Simulation summary

LC-ωPBE-D3(BJ)/SMD//B3LYP-D4 gives Si-N bond breaking by OH⁻(aq) in SiCN modeled as a SiF3-NHSi(CH3)3 cluster (plus 3 explicit H2O, etchant conc. 1 M, proceeding associatively) (remark: this method missed its lab check; in ωB97M-V/SMD it lies below a neighboring minimum, so is no barrier from that side) a Gibbs free energy of TS3 (H transfer) relative to the separated reactants at 25 °C of -21.9 kJ mol⁻¹.
CCSD(T)//ωB97X-D3(BJ) gives the gas-phase dissociative ionization e⁻ + ZnCpCl → ZnCl⁺ + Cp + 2 e⁻ (remark: not checked against measurements) a reaction threshold energy from thermochemistry at 0 K of 12.11 eV.